orthorhombic As2GaPSb2 (Imm2, #44); MACE-MPA-0 (machine-learned potential) (remark: doubtful: it relaxed to a cell whose proportions differ from the given one's by over 8%; without LO-TO splitting); top zone-centre optical mode 288 1/cm
rhombohedral Al5CoCu (R3m, #160); r²SCAN; DOS near E_F (about ±0.2 eV) 0.353 states/eV per atom; degree of spin polarisation around E_F -23.86 %; largest local spin magnetic moment μ_spin 1.041 μ_B
Rb2SnBr2I2 (I4/mmm); HSE06; C13 5.64 GPa; C33 22.76 GPa; C44 3.07 GPa; Poisson's ratio ν_H in the Hill approximation 0.314; speed of sound (longitudinal, polycrystalline) 2.392 km s⁻¹; polycrystalline shear wave velocity 1.245 km s⁻¹
tetragonal HfTiO4 (hafnium titanate) (P-421m, #113), +1.6% biaxial strain in the (001) plane; PBEsol; average ε_∞ 6.089; static refractive index n(0) averaged over directions 2.468; birefringence Δn (n_e − n_o) 0.163 [measured: HfTiO4 (orthorhombic, Pbcn): refractive index = 2.2 (film, at 550 nm, annealed, XPS Hf:Ti 0.38:0.62)]
tetragonal Cu2NaS4V (P-42m, #111), +2.4% uniaxial strain along [110], other dimensions held; GLLB-SC; computed VBM–CBM gap 1.66 eV
monoclinic FeIS2 (C2/m, #12), +3% biaxial strain in the (001) plane; PBEsol (remark: doubtful); energy relative to the unstrained structure 16.95 meV atom⁻¹
monoclinic Au6In5 (C2/m, #12), -4.5% uniaxial strain along [100]; BLYP; DOS near E_F (about ±0.4 eV) 0.333 states/eV per atom
orthorhombic Al2GaInSb4 (P222, #16), +3.38% shear strain between [010] and [100]; r2SCAN-L; DOS near E_F (about ±0.2 eV) 0.370 states/eV per atom
trigonal Mg5Se3Te3Zn (P3m1, #156), -1.5% biaxial strain in the (11-20) plane; HSE06; lattice parameter along the a axis 4.322 Å; cell parameter along the c axis 20.95 Å; crystallographic density D_x 3.893 g/cm^3; mean nearest-neighbour (NN) spacing 2.587 Å; shortest Zn nearest-neighbour distance 2.464 Å; longest Zn bond length in the first coordination shell 2.669 Å
orthorhombic O6Sb2Te (Aea2, #41); r²SCAN (remark: doubtful); directionally averaged hole effective mass (harmonic mean) 1.178 m₀
orthorhombic AlClSe (Pmmn, #59); MS1; computed VBM–CBM gap 1.82 eV
cubic CoTi (Pm-3m, #221), +2% biaxial strain in the (110) plane; MACE-MPA-0 (machine-learned potential); energy relative to the unstrained structure 6.344 meV atom⁻¹; mean biaxial stress (tension positive) 3.705 GPa
tetragonal Ir8Ta (I4/mmm, #139); r²SCAN; computed VBM–CBM gap 0.00 eV
monoclinic Al5As2NSb2 (Cm, #8), at 1 GPa; MS-B86bl; DOS near E_F (about ±0.2 eV) 0.071 states/eV per atom
tetragonal CdCu2SnTe4 (I-42m, #121), +3% uniaxial strain along [110]; r²SCAN; mean transverse normal strain -0.898 %
Ba2CdN2 (I4/mmm), -0.5% uniaxial strain along [110]; HSE06@PBE; computed VBM–CBM gap 1.11 eV
tetragonal CrPd6Rh (P4/mmm, #123); r²SCAN (remark: doubtful); computed VBM–CBM gap 0.00 eV
cubic FeTa (Pm-3m, #221), spins tetrahedral; r²SCAN; computed VBM–CBM gap 0.00 eV
orthorhombic Al5MoNbPt (Pmm2, #25); HSE06; V/N 15.2 Å³/atom
Cd3SSe2 (P3m1), +3.6% uniaxial strain along [0001]; PBEsol; energy relative to the unstrained structure 6.677 meV atom⁻¹; uniaxial stress (+ tensile, − compressive) 2.371 GPa
GdOF (Cmme); PBEsol+SOC; largest local spin magnetic moment μ_spin 6.741 μ_B; max. abs. orbital moment on a single atom 0.014 μ_B
trigonal CaO3Zn2 (P3m1, #156), at 3 GPa; PBEsol; wavenumber of the lowest-lying optical phonon at the Brillouin zone centre (negative if imaginary) 45.24 1/cm
monoclinic Co5MoTaW (Cm, #8); PBEsol; formation energy -0.05 eV atom⁻¹
BaSr2CaHf2Ti2O12 (R3m); r²SCAN; computed minimum direct band gap 2.966 eV